Computed values

Q: What does B1WC give for GaAlSe3 (space group Cmc21)?
A: The calculated minimum direct band gap is 2.713 eV.